DFT results

We ran PET-MAD-S 1.6 (machine-learned potential) on 4H-silicon carbide (biaxial ε<sub>∥</sub> = -1%, (10-10) plane) and found that its average lattice thermal conductivity at room temperature is 438.5 W/(m K), its κ<sub>lat</sub> ⊥ c at room temperature is 469.1 W/(m K), its lattice thermal conductivity κ<sub>L</sub> along c at room temperature is 377.2 W/(m K) and its average lattice thermal conductivity of the isotopically pure crystal at room temperature is 484.8 W/(m K). In the lab, unstrained SiC (4H, P63mc) shows a thermal conductivity of 4.9 W/(cm K) (300 K), a thermal conductivity of 471 W/(m K) (single crystal, in the basal plane, 300 K, semi-insulating) and a thermal conductivity of 345 W/(m K) (single crystal, along c, 300 K, semi-insulating).
We ran PBEsol+SOC on Ni<sub>2</sub>InF<sub>8</sub> [No. 12] (remark: not the ground state) and found that its DOS within ~0.4 eV of E<sub>F</sub> is 0.666 states/eV per atom, its maximum atom-resolved spin moment is 1.329 Bohr magnetons and its largest orbital moment magnitude on any atom is 0.150 Bohr magnetons.
When ordered Ge<sub>0.125</sub>Si<sub>0.875</sub> [No. 25] is calculated with DFT-r2SCAN, the transverse sound velocity v<sub>t</sub> of the polycrystalline aggregate is 4.977 km/s and the Θ<sub>D</sub> (elastic) is 599.3 K.
We ran r2SCAN+D3(BJ) on MgRh<sub>5</sub> [No. 189] and found that its DOS within ~0.2 eV of E<sub>F</sub> is 1.104 states/eV per atom.
When CaCd2Zn2Te5 [R3m] is calculated with DFT-PBEsol (remark: without LO-TO splitting), the maximum zone-center phonon frequency (no LO-TO splitting) is 230 cm-1.
When NiAu3 [I4/mmm] is calculated with DFT-HSE06, the DOS within ~0.2 eV of E<sub>F</sub> is 0.341 states/eV per atom and the average Fermi velocity is 9.137 10⁵ m/s.
When Sc<sub>2</sub>ZnSb [No. 38] (lattice fixed to that of Y<sub>2</sub>ZnSb) is calculated with DFT-r2SCAN, the electron-phonon coupling strength λ is 0.451 and the mean free path of electrons at room temperature is 3.167 nm.
When ordered Mg<sub>0.5</sub>Cd<sub>0.5</sub>SiSbP [No. 5] is calculated with DFT-r2SCAN (remark: doubtful), the orientationally averaged electronic relative permittivity ε<sub>r</sub>,∞ is 10.85 and the long-wavelength refractive index n<sub>∞</sub> averaged over polarisation directions is 3.294.